Compound  System  Theory  Remark  Result
amorphous oxide with a metal composition of In:Ga:Zn = 2:1:3  O atom (bonded to 1 In, 1 Ga and 2 Zn; 2.64 Å from the defect) at an O vacancy holding one H (charge -1; as H on metal; the missing O was bonded to 2 In and 1 Ga; nearest metals In at 1.9 Å, Ga at 1.9 Å, In at 2.4 Å, Zn at 2.6 Å and Zn at 3.3 Å)  r2SCAN meta-GGA  such values missed their lab check; a learned potential made the glass; it may ionize in a larger cell; metals trap two of the electrons, and in HSE06 such forms are almost never as stable as charge +1; the sign means little, as η is near 1  ¹⁷O quadrupolar coupling constant C_Q 3.76 MHz; asymmetry parameter η of the electric field gradient tensor 0.97
amorphous indium zinc oxide with an atomic In:Zn ratio of 1:5  O atom (bonded to 2 In and 3 Zn; 3.03 Å from the defect) at interstitial H (charge -1; as H on metal; nearest metals In at 1.8 Å, Zn at 2.7 Å, In at 2.8 Å, Zn at 2.9 Å and Zn at 2.9 Å)  HSE06 on r²SCAN geometries  such values missed their lab check; a learned potential made the glass; usually not the lowest form at this charge; includes a lasting rearrangement of the glass  ¹⁷O quadrupolar coupling constant C_Q -1.31 MHz